Computed values

formula & space group & case & functional & remark & result \\
\hline
orthorhombic La$_{3}$Al$_{2}$Sn$_{2}$(100) & Immm & 6.6 Å film & PBEsol & - & surface formation energy 1.10 J m⁻² \\
tetragonal CaLa$_{2}$In & P4/mmm & neutral La on the In site, 32-atom cell & WC & - & density of states within about 0.4 eV of the Fermi energy 1.232 states/eV per atom \\
orthorhombic Hf$_{2}$InB$_{2}$(110) & Cmmm & 12.1 Å film & HSE06 & doubtful: it includes the strain energy of another functional's geometry & surface formation energy 2.27 J m⁻² \\
MgZn2SSe2 & P3m1 & (11-20) surface, 6.0 Å film & PBEsol & - & electron affinity χ 3.55 eV \\